* Ga₆N₂P₃As (space group P3m1, trigonal), neutral N vacancy (V_{N}) (site 1 of 2), 36-atom supercell, elemental reference states: LDA (remark: doubtful: it includes the strain energy of another functional's geometry) defect formation energy 1.62 eV
* AlB₃N₃As (space group Pm, monoclinic), neutral N vacancy (V_{N}) (site 2 of 3), 32-atom supercell, elemental reference states: LDA defect formation energy 4.31 eV
* TaHfS₂Te₂ (space group P3m1, trigonal), neutral antisite Hf on the Ta sublattice (Hf_{Ta}), 24-atom supercell, elemental reference states: r2SCAN+D3(BJ) defect formation energy -1.84 eV
* Bi₂Pb₃S₆ (space group P1̄, triclinic), neutral S vacancy (V_{S}) (site 1 of 7), 44-atom supercell, elemental reference states: AM05 (remark: doubtful: it includes the strain energy of another functional's geometry) defect formation energy 2.11 eV
* Zn₅HgSe₆ (space group P1, triclinic), neutral Zn vacancy (V_{Zn}) (site 1 of 5), 24-atom supercell, elemental reference states: vdW-DF2 (remark: doubtful: it includes the strain energy of another functional's geometry) defect formation energy 2.30 eV
* TaNb4CN4 (space group I4mm), neutral N vacancy (site 4 of 4), 50-atom cell, from the pure elements: PBEsol defect formation energy 1.21 eV
* HfZrMoZn (space group F-43m), neutral Mo vacancy, 32-atom cell, from the pure elements: PBEsol defect formation energy 0.72 eV
* Ca2Pt3CuAs4 (space group P-4m2), neutral Cu-on-As antisite (site 1 of 3), 30-atom cell, from the pure elements: r2SCAN+SOC (remark: doubtful: it includes the strain energy of another functional's geometry) defect formation energy 0.51 eV
* AgSn5 (space group Fmmm), neutral Ag vacancy, 24-atom cell, Ag-rich: BEEF-vdW (remark: doubtful: it includes the strain energy of another functional's geometry) defect formation energy -0.28 eV
* Ru2NiCuAl2 (space group P4mm), neutral Ni-on-Cu antisite, 24-atom cell, from the pure elements: HSE06 (remark: doubtful: it includes the strain energy of another functional's geometry) defect formation energy -0.15 eV
* PbCd5S2Se4 (space group Cm), neutral Cd vacancy (site 2 of 5), 36-atom cell, from the pure elements: r2SCAN defect formation energy 2.21 eV
* Ni2CuAl5 (space group R3m), neutral Ni vacancy (12-fold site), 32-atom cell, from the pure elements: r2SCAN defect formation energy 1.26 eV
* PdNb2S2Se4 (space group C2/m), neutral O interstitial, 27-atom cell, from the pure elements: r2SCAN (remark: doubtful: it includes the strain energy of another functional's geometry) defect formation energy -0.31 eV
* Ca4Sb2S (space group I-42d), neutral Sb vacancy, 28-atom cell, from the pure elements: optB88-vdW defect formation energy 3.81 eV
* Cd₅MgS₂Te₄ (space group Cm, monoclinic), neutral S vacancy (V_{S}) (next to 2 Cd and 2 Mg), 24-atom supercell, elemental reference states: rev-vdW-DF2 (remark: doubtful: it includes the strain energy of another functional's geometry) defect formation energy 3.09 eV
* Al₆CuAg (space group Fm3̄m, cubic), neutral Cu vacancy (V_{Cu}), 32-atom supercell, elemental reference states: HSE06 (remark: doubtful: it includes the strain energy of another functional's geometry) defect formation energy 0.73 eV
* Zn₅Hg₂Te₇ (space group I4̄m2, tetragonal), neutral Te interstitial (Teᵢ), 28-atom supercell, elemental reference states: r2SCAN+SOC (remark: doubtful: it includes the strain energy of another functional's geometry) defect formation energy 1.49 eV
* NbIr8 (space group I4/mmm), neutral Nb-on-Ir antisite (next to 11 Ir and 1 Nb), 27-atom cell, Nb-rich: PET-OMat-S (machine-learned potential) defect formation energy -1.44 eV
* Sn₂Zn₃O₇ (space group Cmc2₁, orthorhombic), neutral interstitial H (Hᵢ), 48-atom supercell, elemental reference states: optB88-vdW (remark: doubtful: it includes the strain energy of another functional's geometry) defect formation energy 0.68 eV
* CuNiSr₂P₂ (space group P6̄m2, hexagonal), neutral P vacancy (V_{P}) (next to 3 Cu), 24-atom supercell, elemental reference states: HSE06 (remark: doubtful: it includes the strain energy of another functional's geometry) defect formation energy 3.05 eV
* Pb4SSeTe2 (space group R-3m), neutral Te-on-Pb antisite (next to 3 Se and 3 Te), 32-atom cell, from the pure elements: MACE-MPA-0 (machine-learned potential) defect formation energy 1.72 eV
* Ga6Se5S (space group P3m1), neutral Se interstitial, 36-atom cell, from the pure elements: r2SCAN+rVV10 (remark: doubtful: it includes the strain energy of another functional's geometry) defect formation energy 1.87 eV
* CrCdTlCl₆ (space group P312, trigonal), neutral Cl vacancy (V_{Cl}), 27-atom supercell, elemental reference states: r2SCAN defect formation energy 2.36 eV
* Cd8S7Se (space group P3m1), neutral Se-on-S antisite (site 1 of 7), 48-atom cell, from the pure elements: PBEsol defect formation energy 0.16 eV
* Ca4Bi6O13 (space group Amm2), neutral O vacancy (site 1 of 5), 46-atom cell, from the pure elements: PBEsol defect formation energy 2.03 eV
* SnTiS₄ (space group P3m1, trigonal), neutral antisite S on the Sn sublattice (S_{Sn}) (site 2 of 2), 36-atom supercell, elemental reference states: vdW-DF-cx (remark: doubtful: it includes the strain energy of another functional's geometry) defect formation energy 1.68 eV
* In₃TiMg₂S₈ (space group R3̄m, rhombohedral), neutral Mg vacancy (V_{Mg}), 28-atom supercell, elemental reference states: r2SCAN+rVV10 defect formation energy 3.24 eV
* ZnMg₄CdO₆ (space group Cm, monoclinic), neutral O vacancy (V_{O}) (next to 1 Cd and 3 Mg), 36-atom supercell, elemental reference states: r2SCAN defect formation energy 4.88 eV
* Ga5As4Sb (space group I-4), neutral Ga-on-Sb antisite, 40-atom cell, from the pure elements: r2SCAN+D4 (remark: doubtful: it includes the strain energy of another functional's geometry) defect formation energy 1.70 eV
* ordered Sr₄.₅Ca₀.₅Si₃ (space group C2/m, monoclinic), neutral Si interstitial (Siᵢ), 32-atom supercell, elemental reference states: PBEsol defect formation energy 0.66 eV
* AgInSn (space group P2/m), neutral In vacancy, 24-atom cell, from the pure elements: PBEsol defect formation energy 0.67 eV
* BaMg2MnSe4 (space group P21/m), neutral Se vacancy (next to 4 Mg), 32-atom cell, from the pure elements: N12 (remark: doubtful: it includes the strain energy of another functional's geometry) defect formation energy 3.07 eV